Calculated properties

monoclinic Mg₄Ta₆Mo₆Ge₂C₉ [No. 12] | r2SCAN-L | theoretical bandgap energy: 0.00 eV
tetragonal silicon diselenide [No. 137] | HSE06+D3 | theoretical bandgap energy: 1.82 eV; vs lab value: SiSe2 (phase not stated): band gap = 2.4 eV